DFT results

Li2GaVO4 [I-4]; LDA+U; maximum site-projected spin moment 1.853 Bohr magnetons